First-principles data

Q: What does SevenNet-0 (machine-learned potential) give for Hf3SiO8 (space group I-42m)?
A: The mean atomic volume is 10.7 A^3/atom.